First-principles data

In-Ga-Zn oxide (amorphous, 4:1:1 metal atomic ratio), In atom (bonded to 5 O; 3.80 Å from the defect) at interstitial H (charge -1; as H on metal; nearest metals Zn at 1.8 Å, In at 1.8 Å, In at 2.8 Å, Ga at 2.9 Å and In at 3.0 Å) by r2SCAN (remark: such values missed their lab check, which had only other elements; a learned potential made the glass; usually not the lowest form at this charge) → ¹¹⁵In NMR quadrupolar coupling parameter C_Q 317 MHz, ηQ 0.67
ZrO2 (polar orthorhombic Pca2₁) doped with La on 6.25% of the cation sublattice and charge-balanced by vacancies on 1.56% of O sites, (111) film, εxx = εyy = +1%, single SQS cell (Zr30La2O63) by HSE06 on r2SCAN+rVV10 geometries (remark: not checked against measurements) → theoretical energy gap (counting any defect levels) 4.92 eV
gaseous NbOCl3, name: trichlorooxoniobium by binary-encounter-Bethe (BEB) theory on Hartree-Fock orbitals with an ωB97M-V threshold (remark: not checked against measurements; Hartree-Fock's electronic state may differ from DFT's) → kiz (Maxwellian, Te = 2 eV) 1.1e-16 m³/s, kiz (Maxwellian, Te = 3 eV) 1.4e-15 m³/s, kiz (Maxwellian, Te = 5 eV) 1.3e-14 m³/s, kiz (Maxwellian, Te = 10 eV) 7.9e-14 m³/s
aqueous conversion of [Bi(C2H5NO2)(OH)(H2O)3]²⁺ (distorted pentagonal pyramidal, singlet, ligand bound by 2 carboxyl O, protonated at amine N) to [Bi(C2H5NO2)(OH)(H2O)3]²⁺ (square pyramidal, singlet, ligand bound by 1 carboxyl O, protonated at amine N), ligand, in any protonation state: glycinate by r2SCAN-D4/SMD//B3LYP-D4 with no outer waters (remark: not checked against measurements) → standard free energy change ΔG° at 25 °C 7.8 kJ mol⁻¹
bare (0001) face of ruthenium, benzaldehyde adsorbed, simulation cell cross-section 1.01 nm² by transition-state theory on r2SCAN+rVV10 → Arrhenius activation energy for molecular desorption (250 °C) 3.85 eV, log10 of the prefactor of molecular desorption in s⁻¹ at 250 °C 19.7, log10 k_des (k_des in s⁻¹) for desorption of the intact molecule at 150 °C -26.2, log10 k_des (k_des in s⁻¹) for desorption of the intact molecule at 250 °C -17.4, log10 k_des (k_des in s⁻¹) for desorption of the intact molecule at 350 °C -11.5, log10 k_des (k_des in s⁻¹) for desorption of the intact molecule at 450 °C -7.2
initially bare GaN(10-10), after replacing 4.1 N per nm² by 3 Cl each, 0.99 nm² cell by r2SCAN+rVV10 (remark: a rebuilt layer, which a real surface needn't reach) → mean q_Bader(Ga) before modification, lifted surface Ga bonded to 3 added Cl atoms 1.62 e, mean Bader charge after the modification, lifted surface Ga bonded to 3 Cl of the added atoms 1.64 e
two-atom system of uncharged Na and Cs in free space, ΔE = E_pair − ΣE_atom, lowest electronic state identified by scalar-relativistic PBE0 (remark: not checked against measurements) → interatomic potential at 2 Å 4.305 eV, interatomic potential at 2.2 Å 2.349 eV, interatomic potential at 2.4 Å 1.260 eV, interatomic potential at 2.6 Å 0.599 eV, interatomic potential at 2.8 Å 0.163 eV, interatomic potential at 3 Å -0.137 eV
the first transition state in the aqueous cleavage of the Si-C bond of SiF3-CH3 (a cluster model of a low-k organosilicate) by acid hydrolysis with H3O⁺, 3 further explicit waters, etchant at 1 mol/L, associative path; at this point: Si-O forms and H transfer by B3LYP-D4/C-PCM → interatomic distance r(Si-C) for the bond to the departing group 1.846 angstrom, abs(ν_imag) 75 cm⁻¹, d(Si–O) of the forming bond 1.859 angstrom, angle of the bond being formed to the leaving-group bond 108 deg
Ga-Zn-O in the amorphous phase (Ga:Zn at. ratio 1:1), O atom (bonded to 2 Ga and 2 Zn; 3.67 Å from the defect) at an O vacancy (charge 0; the missing O was bonded to 2 Ga and 2 Zn; nearest metals Zn at 1.7 Å, Ga at 1.8 Å, Ga at 1.8 Å, Zn at 2.6 Å and Zn at 3.1 Å) by r2SCAN (remark: such values missed their lab check; a learned potential made the glass) → C_Q (e²qQ/h) of ¹⁷O -3.26 MHz, ηQ 0.27
gaseous RuI2(CO)4, name: tetracarbonyldiiodoruthenium by ωB97M-V//ωB97X-D3(BJ) (remark: not checked against measurements; probably a little low, as the bonds to iodine come out too short) → vertical electron affinity (VEA) 0.86 eV, anion VDE (anion is a weakly bound complex of fragments) 3.19 eV
fluorinated monoclinic HfO2(-111) surface at a F coverage of 18.3 nm⁻², reaction Hf* + 4 F* + 3 Hacac(g) → Hf vacancy + HfF(acac)3(g) + 3 HF(g) at a top Hf atom (originally bonded to already come out onto the surface, 6.3 Å from its site, and has 6 F), for a reconstructed variant of the surface, lateral cell area 1.31 nm² by ωB97M-V//r2SCAN+rVV10 (remark: r2SCAN+rVV10 missed its lab check on which materials etch; the surface has many rebuilt forms, and lower ones may exist; the surface is metastable, as it has a lower form) → overall reaction energy per removed atom 2.39 eV
wurtzite-structure GaN with 12.5% of its cation sites occupied by Sc, stress-free, single Ga42Sc6N48 special quasirandom structure, collective polarization reversal through the hexagonal-BN-like intermediate by r2SCAN+rVV10 → ½ΔP on switching, c-axis component 128.5 μC/cm², mean distance moved by the anions relative to the cations 1.255 angstrom, path-averaged Z* per anion -2.98 e